tetragonal AgGa$_3$As$_2$Se$_2$ [P$\bar{4}$m2] by GW (G0W0 from r²SCAN) → computed smallest direct band-gap energy E$_g$,dir 1.07 eV, computed E$_{gap}$ with SO coupling 1.01 eV, computed minimum direct band gap with spin-orbit coupling 1.01 eV
In2Te2Se [Cc] by r²SCAN+rVV10 → single-axis rms displacement u$_{rms}$ (In, 0 K) 0.045 angstrom, single-axis rms displacement u$_{rms}$ (Te, 0 K) 0.043 angstrom, single-axis rms displacement u$_{rms}$ (Se, 0 K) 0.053 angstrom
Ni on β-Ga2O3(-201) by r²SCAN with HSE06 band edges (remark: this method failed its lab check) → Φ$_{Bn}$ 0.89 eV, Φ$_{Bp}$ 3.30 eV; vs expt.: Ni on Ga2O3 (β): Schottky barrier for electrons 1.07 eV (film, (-201) face, 298 K, Ni/Au contact on epitaxial layer, ideality factor 1.3, current-voltage)
tetragonal ordered BaHf$_{0.5}$Ti$_{0.5}$O$_3$ [P4mm], La-on-Ba substitution, growth conditions giving the lowest defect formation energy by r²SCAN with HSE06 band edges (remark: further charges may be stable) → defect formation energy at mid-gap -0.84 eV
triclinic La$_8$Co$_3$Pt [P1] by DFT-r2SCAN → main component V$_{zz}$ of the EFG tensor at Pt -30.5 ×10²¹ V/m², electric field gradient asymmetry η at the platinum nucleus 0.91
orthorhombic K$_3$ErSi$_3$O$_8$(OH)$_2$ [Pnma], vacant H site, growth conditions giving the lowest defect formation energy by r²SCAN with HSE06 band edges → formation energy at the VBM for charge state +1 0.33 eV
tetragonal Hf$_3$Ir$_5$B$_2$ [P4/mbm], n-type carriers by HSE06+SOC → thermoelectric power at 600 K and a carrier density of 1e+18 cm⁻³ -1 uV/K, thermoelectric power at 600 K and a carrier density of 1e+19 cm⁻³ -1 uV/K, thermoelectric power at 600 K and a carrier density of 1e+20 cm⁻³ -1 uV/K, thermoelectric power at 600 K and a carrier density of 1e+21 cm⁻³ 0 uV/K
Cs2OsI2Cl4 [I4/mmm] by r²SCAN+rVV10 → electric field gradient asymmetry η at the chlorine nucleus 0.28, highest NQR transition frequency for Cl 17.2 MHz
C24H26Br2Si2 [P-1] by r²SCAN+rVV10 → mean net atomic charge of H from Bader analysis 0.02 e
orthorhombic Mg$_{14}$ZnMnO$_{16}$ [Pmmm] by DFT-r2SCAN → minimum spin-wave velocity 0.36 km/s
Sc3GaO6 [R-3] by DFT-r2SCAN → conduction-band polaron mass 12 m_0
tetragonal CaRh$_2$Cu$_4$ [I4/mmm] by DFT-r2SCAN → T$_C$ 251 K, spin-wave exchange stiffness D 821 meV Å², exchange constant A 3.8 pJ/m
monoclinic IrS$_4$ [P2$_1$/c] by r²SCAN+rVV10 → main component V$_{zz}$ of the EFG tensor at Ir -11.5 ×10²¹ V/m², electric field gradient asymmetry η at the iridium nucleus 0.70, magnitude of e²qQ/h at the Ir site 227 MHz, highest NQR transition frequency for Ir 123 MHz
orthorhombic Hf$_4$PtGa$_3$ [Pmm2] by DFT-r2SCAN → main component V$_{zz}$ of the EFG tensor at Pt -15.3 ×10²¹ V/m², electric field gradient asymmetry η at the platinum nucleus 0.56
rhombohedral SrNi$_2$IrGa$_4$ [R$\bar{3}$m], Ir-193 Mossbauer data by DFT-r2SCAN → Ir Mössbauer ΔE$_Q$ -0.57 mm/s, main component V$_{zz}$ of the EFG tensor at Ir -3.71 ×10²¹ V/m², electric field gradient asymmetry η at the iridium nucleus 0.00
tetragonal TaO$_2$ [I4$_1$/a] by HSE06+SOC → intrinsic carrier density at 600 K 1.8e+15 per cm³